With GGA-PBEsol, we obtain for the (001) facet of Fe₂Pd₆Cu [Fmmm, No. 69] (t_film = 11.6 Å) a surface energy of 2.01 J/m2.
Calculations on the (110) surface of MgSc2Co [P4/mmm] (6.6 Å film) with PET-OMat-S (machine-learned potential) yield a surface energy of 1.08 J/m2.
Calculations on the (010) facet of anticotunnite lithium oxide (t_film = 4.6 Å) with r²SCAN yield a surface energy of 0.90 J/m2.
Calculations on the (110) facet of TaCoCuAl [F4̄3m, No. 216] (t_film = 10.5 Å) with MACE-MPA-0 (machine-learned potential) yield a surface energy of 1.94 J/m2.
With GGA-PBEsol, we obtain for the (100) facet of Co₂Pt₂Ni₅ [C2/m, No. 12] (t_film = 10.2 Å) a surface energy of 2.80 J/m2.
With PET-MAD-S 1.6 (machine-learned potential), we obtain for the (112̄0) facet of Sc₄Ru₂ZnGa [R3̄m, No. 166] (t_film = 6.9 Å) a surface energy of 1.61 J/m2.
With r²SCAN, we obtain for the (100) facet of K₂LaReN₄ [I4̄, No. 82] (t_film = 12.1 Å) a surface energy of 0.28 J/m2.
Calculations on the (101̄0) facet of Cr₂Al [P3̄m1, No. 164] (t_film = 3.5 Å) with GGA-PBEsol yield a surface energy of 2.98 J/m2.
With MS0, we obtain for the (101̄0) facet of NiCuAl₄ [P3̄m1, No. 164] (t_film = 7.3 Å) (remark: doubtful: it includes the strain energy of another functional's geometry) a surface energy of 1.14 J/m2.
Calculations on the (112̄0) facet of MgNi₄P₂ [R3̄m, No. 166] (t_film = 3.8 Å) with SOGGA (remark: doubtful: it includes the strain energy of another functional's geometry) yield a surface energy of 1.69 J/m2.
Calculations on the (110) surface of Cs2AgGaCl6 [Fm-3m] (7.2 Å film) with HSE yield a surface energy of 0.15 J/m2.
With GGA-PBEsol, we obtain for the (010) facet of TaNbNi [Fddd, No. 70] (t_film = 4.2 Å) a surface energy of 2.75 J/m2.